Calculated properties

An O atom (neighbours In at 2.12 Å (which has 5 O), In at 2.23 Å (6 O), In at 2.40 Å (6 O), In at 2.43 Å (6 O); 1.73 Å from the defect) at an O vacancy with one H 4.1 Å away (charge +1; as H on metal; the missing O was bonded to 4 In; the metals nearest to the vacant site are In at 2.2 Å, In at 2.3 Å, In at 2.5 Å, In at 2.7 Å and Zn at 2.9 Å) in amorphous In-Zn-O with In:Zn = 5:1 was studied in r²SCAN ΔSCF (remark: not checked against measurements; a learned potential made the glass; without the cell's charged background, about 0.2 eV higher per unit of positive charge), where its ΔEB(O 1s) with respect to the pristine-film O average equals 0.10 eV.

Within r²SCAN+rVV10, a free-standing (001) film of 6 cation layers cut from polar orthorhombic (Pca21) Hf0.5Zr0.5O2 (polar axis c, Hf and Zr in alternate planes, 1×2 cell, with 2 × (OH⁻ added on the positive face and H⁺ added on the negative face), doped with 2 In for Hf and 1 O vacancy per 53 Å² cell, dopants in the middle layers) (remark: not checked against measurements) is found to have a mean change on doping in the bond vectors of cation layer 1, counted from the polarization's positive face of 0.03 Å, a mean change on doping in the bond vectors of cation layer 2, counted from the polarization's positive face of 0.04 Å, a mean change on doping in the bond vectors of cation layer 3, counted from the polarization's positive face of 0.17 Å, a mean change on doping in the bond vectors of cation layer 4, counted from the polarization's positive face of 0.31 Å, a mean change on doping in the bond vectors of cation layer 5, counted from the polarization's positive face of 0.50 Å and a mean change on doping in the bond vectors of cation layer 6, counted from the polarization's positive face of 0.48 Å.

antipolar orthorhombic (Pbca) HfO2 with Y on 6.25% of the cation sites and compensating vacancies on 1.56% of the O sites (clamped to the polar phase's (111) plane at 0% biaxial strain, in its own lowest orientation, one quasi-random Hf30Y2O63 cell) was studied in HSE06 on r²SCAN+rVV10 geometries (remark: not checked against measurements), where its calculated Eg (counting any defect levels) equals 5.5 eV.

Ge diffusing by the vacancy mechanism in Ni₃Si (trinickel silicide) in Pm-3m, no. 221 (starting from Ge on Ni's site and a vacancy of Ni, whose lowest pair has Ge moved to Si's site) was studied in RPBE on r²SCAN geometries (remark: not checked against measurements; the host rearranges differently round the pair and the lone vacancy), where its binding energy of the solute–vacancy pair (positive values mean binding) equals 0.34 eV.